Crystal	Space group	System	Functional	Remark	Result
NH2 on Rh(211) with 1.7 hfac nm⁻² preadsorbed	-	1.78 nm² cell, hfac: hexafluoroacetylacetonate	RPBE//rev-vdW-DF2	the same calculation in rev-vdW-DF2 missed its lab check on clean surfaces; the layer has a lower arrangement that the search missed; the search may have missed a lower arrangement of the layer; the clean surface's cell may differ in width	change in adsorption energy from the clean surface (positive if weaker) -0.07 eV
Mg-doped, O-deficient tetragonal Hf0.75Zr0.25O2 (P42/nmc) with Mg on 3.12% of cation sites and compensating vacancies on 1.56% of O sites	-	fully relaxed, single Hf23Zr8MgO63 SQS	r2SCAN+rVV10	-	mean Bader charge of Mg 1.77 e; mean Bader charge of Hf 2.74 e; mean Bader charge of Zr 2.70 e; mean Bader charge of O -1.37 e
InN (space group P6_3mc) doped with 4.5×10²⁰ cm⁻³ of Te replacing 1.39% of the N atoms	-	periodic dopants in the neutral charge state, lattice vectors of the r2SCAN-relaxed undoped host	r2SCAN	not checked against measurements	change from spin-orbit coupling in the Fermi level's depth in the band (undoped host with as many electrons in rigid bands) -0.003 eV
clean Cu2O(111) slab	-	surface O atom (bonded to 2 Cu, and to Si of the adsorbate; 0.1 Å above the adsorbate-free surface's top heavy atom) beside reacted Si2H6 (split into SiH3 (on Cu and O) and SiH3 (on Cu)), θ = 0.81 nm⁻²	HSE06 ΔSCF on r2SCAN+rVV10 geometries	its lab check passed, but had no case like this; another termination may be more stable; the surface is metastable, as it has a lower form; includes a rearrangement of the slab; other products may be lower	core-level O 1s binding energy (from the vacuum level of the adsorbate-free surface, calibrated to one measured line) 536.31 eV; core-level O 1s binding-energy shift (relative to the substrate's own line) 0.64 eV
TiC	Fm-3m	Bi on C's site, rich limits set by the pure elements or spontaneous vacancies, ignoring other compounds	optB86b-vdW on r2SCAN geometries	not checked against measurements	solution energy (Ti-rich, Bi from bulk Bi) 7.15 eV; solution energy (C-rich, Bi from bulk Bi) 8.01 eV
isolated slab with 6 metal-atom layers built from bulk P21/c ZrO2 in the (-111) orientation	-	with 2 H2O taken up on each face, doped with 1 Ge for Zr per 44 Å² cell, dopants in the outermost cation layer	PBEsol on r2SCAN+rVV10 geometries	not checked against measurements	solution energy (taking up rutile GeO2 and giving off monoclinic ZrO2) 0.443 eV per Ge
amorphous InZnO_x (In/Zn = 2/1)	-	O atom (bonded to 3 In and 1 Zn; 3.61 Å from the defect) at interstitial H (charge -1; as H on metal; nearest metals In at 1.9 Å, In at 1.9 Å, In at 2.5 Å, In at 3.1 Å and In at 3.4 Å)	LAK on r2SCAN geometries	such values missed their lab check; a learned potential made the glass; the structure isn't a minimum in HSE06; usually not the lowest form at this charge; includes a lasting rearrangement of the glass	quadrupole coupling C_Q of ¹⁷O -2.63 MHz
bare cubic TaN(100), distorted	-	F atom (bonded to Ta of the surface) of reacted CF (split into C (on N and Ta) and F (on Ta)), coverage 0.65 per nm²	r2SCAN ΔSCF on r2SCAN+rVV10 geometries	not checked against measurements; the thin slab distorts; the surface is metastable, as it has a lower form; the slab is probably too thin, so it may be 0.4 eV off; other products may be lower	core-level F 1s binding-energy shift (relative to F bonded to H in gaseous HF, after adding the adsorbate-free surface's work function) -6.73 eV; initial-state part of the F 1s shift (relative to F bonded to H in gaseous HF, after adding the adsorbate-free surface's work function) -1.77 eV; final-state (screening) part of the F 1s shift (relative to F bonded to H in gaseous HF, after adding the adsorbate-free surface's work function) -4.96 eV
non-crystalline In–Ga–Zn oxide with [In]:[Ga]:[Zn] = 1:4:1	-	O atom (bonded to 1 In and 2 Ga; to 3 Ga without the defect; 2.86 Å from the defect) at an O vacancy (charge +2; the missing O was bonded to 1 In and 2 Ga; nearest metals In at 1.8 Å, Ga at 2.2 Å, Ga at 2.5 Å, In at 3.2 Å and Ga at 3.5 Å)	LAK on r2SCAN geometries	such values missed their lab check; a learned potential made the glass; includes a lasting rearrangement of the glass	quadrupole coupling C_Q of ¹⁷O 5.82 MHz
reaction CuI* + H* → Cu* + HI* on Al/Cu-terminated η2-CuAl(001) (axes b < c < a)	-	-	optB88-vdW//rev-vdW-DF2	the same calculation in rev-vdW-DF2 missed its lab check; no saddle, and the path may rise further	energy of the proposed path's top above the separately adsorbed reactants 2.13 eV
(10-15) symmetric tilt boundary about the [1-210] axis in hexagonal close-packed Ti	-	-	PBEsol	not checked against measurements; the work of separation may be too high; may not be converged	work of separation 3.70 J/m²
adsorbate-free Mo(110)	-	F atom (bonded to C, and to Mo of the surface) of intact adsorbed CH3F, θ = 0.89 nm⁻²	RPBE ΔSCF on r2SCAN+rVV10 geometries	its lab check passed, but had no case like this	core-level F 1s binding energy (from the Fermi level, calibrated to one measured line) 686.77 eV